A 2D sheet of ordered FeSe0.25S0.75 was studied in DFT (LDA) (remark: doubtful: the cell and its end members may not have kept one structure), where its E_mix (reference: FeS and FeSe sheets of the same type) equals -4.851 meV per atom.
Within WC, a 2D sheet of ordered FeSe0.5S0.5 (remark: doubtful: the cell and its end members may not have kept one structure) is found to have an E_mix (reference: FeS and FeSe sheets of the same type) of -4.917 meV per atom.
Within DFT-PBE, a 2D sheet of ordered FeSe0.75S0.25 (remark: doubtful: it includes the strain energy of another functional's geometry) is found to have an E_mix (reference: FeS and FeSe sheets of the same type) of -4.003 meV per atom.